Calculated properties

Crystal & System & Functional & Remark & ε(0/-1) − E$_{VBM}$, GaN [eV] & Conduction band minimum of GaN minus the (0/-1) charge transition level [eV] & (0/-1) charge transition level above the a-Si$_{3}$N$_{4}$ VBM [eV] & (0/-1) charge transition level below the CBM of amorphous Si$_{3}$N$_{4}$ [eV] \\
\hline
Ga_Si near the Si$_{3}$N$_{4}$/GaN heterointerface on the polar faces & 4.0 Å into the amorphous Si3N4 from interface 1, the Ga face, (0001), of GaN against Si3N4, at a site bonded to 4 N & HSE06 & one site in one model; a metastable level; the glass itself may hold the carrier; this method missed its lab check & 0.82 & 2.39 & 0.41 & 4.03 \\